DFT results

## CsCl-type TiRu
DFT-PBEsol results
electronic density of states near the Fermi level (within about 0.2 eV): 0.254 states/eV per atom
mean Fermi velocity ⟨v_F⟩: 7.363 10⁵ m/s
melting temperature: 2478 K
experimental value: melting point = 2120 °C (CsCl type)

## cubic NaBiZr2O6 (space group Fm-3m)
MACE-MPA-0 (machine-learned potential) results
remark: without LO-TO splitting
highest optical phonon frequency at Γ: 834 cm^-1